First-principles data

formula, case, functional, remark, "E(Ce at site) − E(Ce at mid-film), negative if favorable [eV per Ce]"
"substrate-free ZrO2 film 6 cation layers thick, cut parallel to the (-111) plane of the monoclinic P21/c crystal", "bare surfaces, 1 Ce at Zr sites per 44 Å² cell, dopants in the surface cation layer", LDA on r2SCAN+rVV10 geometries, the same calculation in r2SCAN+rVV10 missed its lab check, -0.892